Computed values

Compound  Space group  Case  Functional  Remark  Average electron effective mass [m₀]
Al4As3P  #25  +2.25% biaxial strain in the (001) plane, other dimensions held  r2SCAN  doubtful  0.34